near-interface W_Ga plus H in an a-SiO₂/a-InGaZnO₄ stack (0.3 Å into the amorphous InGaZnO4 from interface 1) was studied in r²SCAN (remark: one site in one model; shallow levels aren't counted; the passivant doesn't stay bonded at the defect; its depth differs with its charge), where its thermodynamically stable charge state with E_F at the valence band maximum of amorphous InGaZnO₄ equals 4 e and its stable defect charge for the Fermi level at the bottom of the conduction band of amorphous InGaZnO₄ equals 3 e.